First-principles data

3C-SiC in F-43m, No. 216, interstitial F, charge +1, no free-carrier scattering, 1e20 defects/cm³ | r²SCAN + T-matrix and Boltzmann transport (remark: this method missed its lab check on dopants that give free carriers; the defect's scattering is probably a little low; may not be converged in the phonon mesh; rough, as an atom is too loosely held to be harmonic) | κL at 200 K 466 W/(m·K) | κL at 400 K 232 W/(m·K) | κL at 600 K 157 W/(m·K)
BN in F-43m, H on N's site, charge -2, H relaxed off the site, like an interstitial beside a vacancy, no free-carrier scattering, 1e20 defects/cm³ | HSE06 (partly with r²SCAN force constants) + T-matrix and Boltzmann transport (remark: the same calculation in r2SCAN missed its lab check on dopants that give free carriers; the defect's scattering is probably a little low; from a small supercell, whose images affect the defect strongly) | κL at 200 K 670 W/(m·K) | κL at 400 K 309 W/(m·K) | κL at 600 K 254 W/(m·K)
ZnInGaO4 in R3m, No. 160, Cr replacing Zn, ordered model, charge +2, 2 unpaired electrons, no free-carrier scattering, 1e20 defects/cm³, averaged over directions | PBEsol (partly with r²SCAN force constants) + T-matrix and Boltzmann transport (remark: the same calculation in r2SCAN missed its lab check on dopants that give free carriers; the defect's scattering is probably a little low; leaves out scattering by the defect's spin or reorientation; the real, disordered material conducts heat much less well) | κL at 200 K 32.0 W/(m·K) | κL at 400 K 14.3 W/(m·K) | κL at 600 K 9.24 W/(m·K)
zinc-blende AlAs in F-43m, No. 216, Zr replacing Al, charge +1, no free-carrier scattering, 1e20 defects/cm³ | r²SCAN + T-matrix and Boltzmann transport (remark: this method missed its lab check on dopants that give free carriers; the defect's scattering is probably a little low) | κL at 200 K 44.4 W/(m·K) | κL at 400 K 26.7 W/(m·K) | κL at 600 K 19.5 W/(m·K)
C in Fd-3m, No. 227, substitutional Re, charge -1, no free-carrier scattering, 1e20 defects/cm³ | PBEsol (partly with r²SCAN force constants) + T-matrix and Boltzmann transport (remark: the same calculation in r2SCAN missed its lab check on dopants that give free carriers; from a small supercell, whose images affect the defect strongly) | κL at 200 K 490 W/(m·K) | κL at 400 K 430 W/(m·K) | κL at 600 K 390 W/(m·K)
cubic In2O3, interstitial Zn, charge +2, no free-carrier scattering, 1e20 defects/cm³ | PBEsol (partly with r²SCAN force constants) + T-matrix and Boltzmann transport (remark: the same calculation in r2SCAN missed its lab check on dopants that give free carriers; the defect's scattering is probably a little low) | κL at 200 K 12.2 W/(m·K) | κL at 400 K 6.72 W/(m·K) | κL at 600 K 4.89 W/(m·K)
wurtzite AlN in P63mc, No. 186, B replacing N, charge -2, no free-carrier scattering, 1e20 defects/cm³, averaged over directions | HSE06 (partly with r²SCAN force constants) + T-matrix and Boltzmann transport (remark: the same calculation in r2SCAN missed its lab check on dopants that give free carriers; the defect's scattering is probably a little low; the change in the bonds probably reaches beyond the atoms calculated) | κL at 200 K 294 W/(m·K) | κL at 400 K 142 W/(m·K) | κL at 600 K 96.1 W/(m·K)
diamond cubic Si in Fd-3m, No. 227, substitutional Mn, neutral, 3 unpaired electrons, 1e20 defects/cm³ | r²SCAN + T-matrix and Boltzmann transport (remark: this method missed its lab check; leaves out scattering by the defect's spin or reorientation; rough, as its electronic state depends on the k-points; sensitive to a small gap between the defect's levels) | κL at 200 K 47.0 W/(m·K) | κL at 400 K 33.8 W/(m·K) | κL at 600 K 26.5 W/(m·K)
cubic AlP, phosphorus vacancies, charge +1, no free-carrier scattering, 1e20 defects/cm³ | r²SCAN + T-matrix and Boltzmann transport (remark: this method missed its lab check on dopants that give free carriers; the defect's scattering is probably a little low; a lower structure may have been missed; this charge state may not be the stable one; rough, as an atom is too loosely held to be harmonic) | κL at 200 K 46.8 W/(m·K) | κL at 400 K 29.0 W/(m·K) | κL at 600 K 21.6 W/(m·K)
wurtzite GaN in P63mc, No. 186, Fe replacing Ga, neutral, 5 unpaired electrons, 1e20 defects/cm³, averaged over directions | HSE06 (partly with r²SCAN force constants) + T-matrix and Boltzmann transport (remark: the same calculation in r2SCAN missed its lab check; leaves out scattering by the defect's spin or reorientation) | κL at 200 K 359 W/(m·K) | κL at 400 K 157 W/(m·K) | κL at 600 K 99.9 W/(m·K)
periclase (MgO), Pt replacing Mg, neutral, 2 unpaired electrons, 1e20 defects/cm³ | HSE06 (partly with r²SCAN force constants) + T-matrix and Boltzmann transport (remark: the same calculation in r2SCAN missed its lab check; leaves out scattering by the defect's spin or reorientation) | κL at 200 K 51.4 W/(m·K) | κL at 400 K 29.7 W/(m·K) | κL at 600 K 20.0 W/(m·K)
zinc-blende GaP in F-43m, No. 216, La replacing Ga, neutral, 1e20 defects/cm³ | HSE06 (partly with r²SCAN force constants) + T-matrix and Boltzmann transport (remark: the same calculation in r2SCAN missed its lab check; from a small supercell, whose images affect the defect strongly) | κL at 200 K 39.2 W/(m·K) | κL at 400 K 24.7 W/(m·K) | κL at 600 K 18.7 W/(m·K)
α-Al2O3 in R-3c, No. 167, interstitial H, charge -1, no free-carrier scattering, 1e20 defects/cm³, averaged over directions | HSE06 (partly with r²SCAN force constants) + T-matrix and Boltzmann transport (remark: the same calculation in r2SCAN missed its lab check on dopants that give free carriers; the defect's scattering is probably a little low) | κL at 200 K 56.4 W/(m·K) | κL at 400 K 23.1 W/(m·K) | κL at 600 K 15.2 W/(m·K)
cubic GaAs, interstitial O, charge -2, no free-carrier scattering, 1e20 defects/cm³ | PBEsol (partly with r²SCAN force constants) + T-matrix and Boltzmann transport (remark: the same calculation in r2SCAN missed its lab check on dopants that give free carriers; the defect's scattering is probably a little low) | κL at 200 K 28.2 W/(m·K) | κL at 400 K 16.1 W/(m·K) | κL at 600 K 11.3 W/(m·K)
β-Ga2O3 in C2/m, interstitial Cu, charge +1, no free-carrier scattering, 1e20 defects/cm³, averaged over directions | r²SCAN + T-matrix and Boltzmann transport (remark: this method missed its lab check on dopants that give free carriers; the defect's scattering is probably a little low) | κL at 200 K 23.8 W/(m·K) | κL at 400 K 11.7 W/(m·K) | κL at 600 K 7.85 W/(m·K)
zinc-blende BP in F-43m, interstitial H, charge -1, no free-carrier scattering, 1e20 defects/cm³ | r²SCAN + T-matrix and Boltzmann transport (remark: this method missed its lab check on dopants that give free carriers) | κL at 200 K 518 W/(m·K) | κL at 400 K 208 W/(m·K) | κL at 600 K 137 W/(m·K)
wurtzite BeO in P63mc, No. 186, C replacing Be, charge +2, no free-carrier scattering, 1e20 defects/cm³, averaged over directions | HSE06 (partly with r²SCAN force constants) + T-matrix and Boltzmann transport (remark: the same calculation in r2SCAN missed its lab check on dopants that give free carriers; the defect's scattering is probably a little low) | κL at 200 K 338 W/(m·K) | κL at 400 K 140 W/(m·K) | κL at 600 K 97.8 W/(m·K)